First-principles data

## AgPd8ZnZr2 [I4mm], middle pair
DFT (r2SCAN) results
cell parameter a: 5.714 angstrom
unit-cell parameter c: 23.20 angstrom
d_min(Zn–Zn): 3.897 angstrom

## NbCo3Li2O8 [P6_3mc], Sn substitutional on Co (SnCo), 1 in 6
DFT (PBEsol) results
cell parameter a: 5.776 angstrom
unit-cell parameter c: 9.359 angstrom
mean dopant-site bond length (CN = 6): 2.066 angstrom
volumetric strain based on volume per atom: 4.764 %

## In2AgSbTe2 [I-4m2]
DFT (r2SCAN) results
cell parameter a: 4.591 angstrom
unit-cell parameter c: 19.64 angstrom
ρ_calc: 5.731 g cm⁻³
average nearest-neighbor distance ⟨d_NN⟩: 2.807 angstrom
mean Sb–neighbor distance (4 nearest neighbors): 2.823 angstrom

## fergusonite-type MoCaO4
hybrid DFT (HSE06) results
cell parameter a: 5.240 angstrom
unit-cell parameter c: 11.46 angstrom

## In5AgLa [P4/mmm]
DFT (r2SCAN) results
cell parameter a: 4.874 angstrom
unit-cell parameter c: 7.612 angstrom

## MgAc2O4 [I4/mmm]
hybrid DFT (HSE06) results
cell parameter a: 3.945 angstrom
unit-cell parameter c: 13.09 angstrom

## Cd2B2O5 [P-1], Zn substitutional on Cd (ZnCd) (site 2 of 2), 1 in 8
DFT (r2SCAN) results
cell parameter a: 3.412 angstrom
b-axis length: 6.355 angstrom
unit-cell parameter c: 9.871 angstrom
mean dopant-site bond length (CN = 6): 2.193 angstrom
volumetric strain based on volume per atom: -2.205 %

## orthorhombic perovskite AlScO3, Pb substitutional on Sc (PbSc), 1 in 8
DFT (r2SCAN) results
cell parameter a: 5.247 angstrom
b-axis length: 7.264 angstrom
unit-cell parameter c: 4.980 angstrom
mean dopant-site bond length (CN = 8): 2.419 angstrom
volumetric strain based on volume per atom: 2.262 %

## Ge8Ru2AsP7 [P1], middle pair
hybrid DFT (HSE06) results
cell parameter a: 8.913 angstrom
b-axis length: 9.473 angstrom
unit-cell parameter c: 9.833 angstrom
d_min(As–As): 3.975 angstrom

## tetragonal WO3 [P4/ncc], Pd substitutional on W (PdW), 1 in 8
DFT (r2SCAN) results
cell parameter a: 5.209 angstrom
unit-cell parameter c: 7.898 angstrom
mean dopant-site bond length (CN = 5): 1.915 angstrom
volumetric strain based on volume per atom: -1.036 %

## ZnCoZr [P-62m]
DFT (r2SCAN) results
cell parameter a: 6.866 angstrom
unit-cell parameter c: 3.343 angstrom
ρ_calc: 7.867 g cm⁻³
average nearest-neighbor distance ⟨d_NN⟩: 2.548 angstrom
minimum nearest-neighbour distance: 2.436 angstrom

## AgTi2 [I4/mmm], Na substitutional on Ti (NaTi), 1 in 18
DFT (r2SCAN) results
cell parameter a: 2.935 angstrom
unit-cell parameter c: 12.04 angstrom
mean dopant-site bond length (CN = 12): 2.931 angstrom
volumetric strain based on volume per atom: 1.135 %